Calculated properties

Within LDA, the (1 0 0) surface plane of FeLaSi3 (I4mm, No. 107) (8.3 Å film) (remark: doubtful: it includes the strain energy of another functional's geometry) is found to have a γ_surf of 1.62 J m-2.
The (0 0 1) surface plane of IrSr2N2 (I4/mmm, No. 139) (12.4 Å film) was studied in PET-MAD-S 1.6 (machine-learned potential), where its γ_surf equals 0.69 J m-2.